We ran GGA-PBE on double perovskite Sr2ZnWO6 (P21/c) and found that its mass density is 6.71 g/cm^3, its formation energy with respect to competing phases is 14 meV atom⁻¹ and its E_coh is 5.60 eV per atom.
We ran r²SCAN on V3MoC4 (Pm-3m) and found that its atomic volume is 9.3 A^3/atom.
We ran r2SCAN+U+rVV10 on InVCl3 (P63/mmc) and found that its formation energy per atom is -1.34 eV per atom.
We ran r²SCAN on SrPd2AlGe (I4mm) and found that its mass density is 6.61 g/cm^3, its formation energy with respect to competing phases is 103 meV atom⁻¹, its E_coh is 4.24 eV per atom and its D(E_F) is 0.47 per eV per atom.